Simulation summary

With r²SCAN, we obtain for BaZn₅ [No. 63] a dν/dP of the highest-wavenumber mode of 7.9 cm-1/GPa, a γi of the highest-frequency mode of 1.92, a minimum mode Grüneisen parameter γ_min (ω ≥ 50 cm-1) of 0.6 and a modulus of volume elasticity of 57 GPa. With r²SCAN, we obtain for MgMnTiS4 [Imma] a r.m.s. amplitude of vibration of magnesium parallel to the a axis at 298 K of 0.104 Å, a u_rms(Mg) along b at 298 K of 0.113 Å, a root mean square atomic displacement (Mg, ∥ c, 298 K) of 0.103 Å, a r.m.s. amplitude of vibration of manganese parallel to the a axis at 298 K of 0.106 Å, a u_rms(Mn) along b at 298 K of 0.103 Å and a root mean square atomic displacement (Mn, ∥ c, 298 K) of 0.133 Å. With r²SCAN, we obtain for NaLiSi₂O₅·2H₂O [No. 15] an average on-site force constant of Na of 52 N/m, an average on-site force constant of Li of 77 N/m, an average on-site force constant of H of 274 N/m, an average on-site force constant of Si of 772 N/m and an average on-site force constant of O of 413 N/m. With r²SCAN, we obtain for Y₃NiAl₃Ge₂ [No. 189] a plasma energy ħω_p of 3.2 eV, a r.m.s. band velocity at the Fermi level of 0.42 ×10⁶ m/s, a sum of the spin-up and spin-down DOS at the Fermi energy of 0.42 per eV per atom, an electron–phonon coupling constant λ of 0.40, a transport e-ph coupling strength (λtr) of 0.40 and a phonon energy at which the cumulative transport electron-phonon coupling reaches half its total of 21 meV. With r2SCAN + spin-orbit coupling, we obtain for holes in WMoS₄ [No. 164] (remark: The undoped crystal's own electrons and holes change the coefficient by 10 μV/K or more up to 10¹⁸ per cm³ at 900 K, and the second set's often at heavier doping and lower temperature too. Those values hang on the gap, and on giving electrons and holes the same relaxation time. r2SCAN usually makes a gap too narrow. HSE06 gives these bands a gap of 1.33 eV) a S at carrier concentration 1e+18 cm⁻³ and T = 300 K of 452 uV/K, a S at carrier concentration 1e+19 cm⁻³ and T = 300 K of 256 uV/K, a S at carrier concentration 1e+20 cm⁻³ and T = 300 K of 83 uV/K and a S at carrier concentration 1e+21 cm⁻³ and T = 300 K of 37 uV/K. With r2SCAN + spin-orbit coupling, we obtain for electrons in BaMg₂Si₂ [No. 139] (remark: The undoped crystal's own electrons and holes change the coefficient by 10 μV/K or more up to 10²¹ per cm³ at 300 K, up to 10²¹ at 600 K and up to 10²¹ at 900 K, and the second set's often at heavier doping and lower temperature too. Those values, of which some even have their sign reversed, hang on the overlap, and on giving electrons and holes the same relaxation time. r2SCAN can close a real gap. HSE06 gives these bands no gap) a S at carrier concentration 1e+18 cm⁻³ and T = 300 K of 2 uV/K, a S at carrier concentration 1e+19 cm⁻³ and T = 300 K of 2 uV/K, a S at carrier concentration 1e+20 cm⁻³ and T = 300 K of 1 uV/K and a S at carrier concentration 1e+21 cm⁻³ and T = 300 K of -22 uV/K. Calculations on BiScSe3 [R3m] with r2SCAN+rVV10 and r2SCAN yield a frequency ω of the strongest infrared-active mode of 202 cm-1, an intensity of the strongest IR band of 1103 km/mol, a total infrared intensity of 2255 km/mol and a highest infrared-active longitudinal optical mode frequency of 279 cm-1. With r²SCAN, we obtain for YBO₂Se [No. 36] a first-neighbor distance r(B–O) of 1.32 Å, a first-neighbor distance r(Y–O) of 2.29 Å and a first-neighbor distance r(Y–Se) of 2.82 Å. With HSE06 + spin-orbit coupling, we obtain for holes in InTiF₅ [No. 71] a maximum PF/τ at 300 K of 10 ×10¹⁰ W/(m K² s), a maximum PF/τ at 600 K of 23 ×10¹⁰ W/(m K² s) and a maximum PF/τ at 900 K of 31 ×10¹⁰ W/(m K² s). With HSE06 + spin-orbit coupling, we obtain for Ag₂SnTe₂S [No. 36] a S_undoped(300 K) of -677 uV/K, a S_undoped(600 K) of -324 uV/K and a S_undoped(900 K) of -211 uV/K. With HSE06 + spin-orbit coupling, we obtain for electrons in C12H6N4O2Zn [Pc] a S at carrier concentration 1e+18 cm⁻³ and T = 300 K of -705 uV/K, a S at carrier concentration 1e+19 cm⁻³ and T = 300 K of -507 uV/K, a S at carrier concentration 1e+20 cm⁻³ and T = 300 K of -308 uV/K and a S at carrier concentration 1e+21 cm⁻³ and T = 300 K of -101 uV/K. Calculations on holes in Ag₅ScF₈ [No. 5] with HSE06 + spin-orbit coupling (remark: The holes are so heavy that they may hop rather than move in bands, which the calculation assumes) yield a S at carrier concentration 1e+18 cm⁻³ and T = 900 K of 854 uV/K, a S at carrier concentration 1e+19 cm⁻³ and T = 900 K of 656 uV/K, a S at carrier concentration 1e+20 cm⁻³ and T = 900 K of 458 uV/K and a S at carrier concentration 1e+21 cm⁻³ and T = 900 K of 260 uV/K.